Compound	Case	Functional	Remark	Formation energy referenced to gas-phase SiH₄ and H₂ [eV]	E_ads − E_ads(clean surface), positive if weaker [eV]
SiH₃ adsorbed on Co-precovered (5.4 nm⁻²) Si-terminated CoSi₂(111)	supercell area of 1.12 nm²	RPBE//rev-vdW-DF2	the same calculation in rev-vdW-DF2 missed its lab check on clean surfaces	-1.80	-1.34